Simulation summary

With MACE-MPA-0+D3(BJ) (machine-learned potential), we obtain for B8 BeS a relative energy vs. the wurtzite polymorph of 480.9 meV per atom.
Calculations on GaN (P4_2/mnm) with LDA (remark: doubtful: it includes the strain energy of another functional's geometry) yield a relative energy vs. the wurtzite polymorph of 62.46 meV per atom.